Calculated properties

PBEsol predicts that a neutral O vacancy (site 3 of 8) in Sr3CaSn4O12 (Pm) (40-atom cell, from the pure elements) has an energy of formation of 4.21 eV.